1. a-HfO<sub>2</sub> functionalized with OH at 6.7 groups/nm², surface Hf atom (bonded to 6 O, and to O of the adsorbate; 2.3 Å below the adsorbate-free surface's top heavy atom; one of 2 alike) beside intact adsorbed acetone, at a coverage of 0.84/nm²: HSE06 ΔSCF on r2SCAN+rVV10 geometries (remark: its lab check passed, but had no case like this; one small patch, and a learned potential made the glass; its calibration, in a metal, may not carry over; a bond of the surface opens; less sure for a transition metal in a compound) E<sub>B</sub>(Hf 4f7/2) (adsorbate-free surface E<sub>vac</sub> = 0, calibrated to one experimental line) 20.93 eV